Simulation summary

With r2SCAN+SOC, we obtain for a Bi substitutional on Sn (next to 3 Ge and 1 Si) in Sn$_{2}$Ge$_{7}$Si$_{3}$ in Cm (1 in every 6 substituted) (remark: doubtful: it includes the strain energy of another functional's geometry) a substitution energy of 1.06 eV. With SevenNet-l3i5 (machine-learned potential), we obtain for a Cd substitutional on In in indium gallium zinc oxide InGaZnO$_{4}$ in R3m (1 in every 4 substituted) a substitution energy of 2.38 eV. With hybrid DFT (HSE06), we obtain for a Zr substitutional on Ta in intermetallic TaVW$_{4}$Mo$_{2}$ in P-4m2 (1 in every 4 substituted) a substitution energy of 0.95 eV. Calculations on Ba substituting for K in K2B2S7 in P-1 (1 in 8) with hybrid DFT (HSE06) yield a substitution energy of -0.85 eV. With hybrid DFT (HSE06), we obtain for Zn substituting for Tl in Tl2PdCl3Br in Amm2 (1 in 8) (remark: doubtful: it includes the strain energy of another functional's geometry) a substitution energy of 1.81 eV. Calculations on a Si substitutional on Ge in wurtzite-derived MgGeN$_{2}$ (1 in every 8 substituted) with PET-OMat-S (machine-learned potential) yield a substitution energy of -2.31 eV. Calculations on a Lu substitutional on Y in yttrium platinum antimonide Y$_{2}$Pt$_{9}$Sb in P4/mmm (1 in every 4 substituted) with r2SCAN+SOC yield a substitution energy of -0.29 eV. With MACE-MPA-0 (machine-learned potential), we obtain for a substitutional Co atom in rhombohedral Sb (1 in every 32 substituted) a substitution energy of 1.37 eV. With DFT (PBEsol), we obtain for Ta substituting for Re in Ba2CaReO6 in I4/m (1 in 4) (remark: doubtful) a substitution energy of -4.65 eV. Calculations on a P substitutional on C (next to 1 Cr and 5 Ti) in Ti$_{3}$CrC$_{2}$N$_{2}$ in P4mm (1 in every 8 substituted) with DFT (r2SCAN) (remark: doubtful: it includes the strain energy of another functional's geometry) yield a substitution energy of 1.95 eV. Calculations on a Na substitutional on Pd in FeSi-type AlPd (1 in every 16 substituted) with DFT (r2SCAN) (remark: doubtful) yield a substitution energy of 2.94 eV. With DFT (r2SCAN), we obtain for a B substitutional on O in lanthanum gallium oxide La$_{3}$GaO in Pm-3m (1 in every 8 substituted) (remark: doubtful) a substitution energy of 6.94 eV. Calculations on a Fe substitutional on Nb in A15 AlNb$_{3}$ in Pm-3n (1 in every 24 substituted) with rev-vdW-DF2 (remark: doubtful: it includes the strain energy of another functional's geometry) yield a substitution energy of 0.16 eV. With DFT (r2SCAN), we obtain for Cl substituting for O (next to 6 Cd) in Cd4HgO5 in C2/m (1 in 15) a substitution energy of 1.10 eV. Calculations on Cr substituting for Pt in PtMn in P4/mmm (1 in 16) with DFT (r2SCAN) (remark: doubtful: it includes the strain energy of another functional's geometry) yield a substitution energy of 1.68 eV. Calculations on a Ta substitutional on Sc in scandium titanium rhodium boride Sc$_{2}$TiRh$_{5}$B$_{2}$ in P4/mbm (1 in every 8 substituted) with MACE-MPA-0 (machine-learned potential) yield a substitution energy of 1.57 eV. With DFT (PBEsol), we obtain for an As substitutional on Ge in Ge$_{2}$N$_{2}$O in Cm (1 in every 12 substituted) (remark: doubtful: it relaxed to a cell whose proportions differ from the given one's by over 8%) a substitution energy of 2.92 eV. Calculations on a Si substitutional on Sn (site 2 of 2) in beryllium cadmium tin arsenide BeCdSn$_{2}$As$_{4}$ in I-4 (1 in every 8 substituted) with SevenNet-l3i5 (machine-learned potential) yield a substitution energy of 0.09 eV. Calculations on a Hf substitutional on Nb in intermetallic NbW$_{6}$Mo in Cmmm (1 in every 4 substituted) with DFT (r2SCAN) yield a substitution energy of 0.36 eV. With r2SCAN+SOC, we obtain for a Bi substitutional on Sn (site 1 of 2) in a sheet of tin selenide Sn$_{3}$Se$_{4}$ (1 in every 12 substituted) (remark: doubtful: the cells may differ in a second way, such as a distortion that only some of them made, so their differences needn't come from the stated change) a substitution energy of 0.22 eV. With PET-MAD-S 1.6 (machine-learned potential), we obtain for a W substitutional on Ag in B11 AgTi in P4/nmm (1 in every 16 substituted) a substitution energy of 2.29 eV. With DFT (PBEsol), we obtain for an Ag substitutional on Mn in manganese boride Mn$_{2}$B in I4/mcm (1 in every 16 substituted) (remark: doubtful: the cells may be in different spin or electronic states, so their differences needn't come from the stated change) a substitution energy of 3.64 eV. Calculations on a Sn substitutional on Al in magnesium rhodium aluminum germanide Mg$_{2}$RhAl$_{4}$Ge$_{2}$ in C2/m (1 in every 16 substituted) with MS-PBEl (remark: doubtful: it includes the strain energy of another functional's geometry) yield a substitution energy of 1.03 eV. With optPBE-vdW, we obtain for a Sb substitutional on Si in zirconium nickel silicide ZrNi$_{2}$Si$_{2}$ in I4/mmm (1 in every 10 substituted) a substitution energy of 1.65 eV.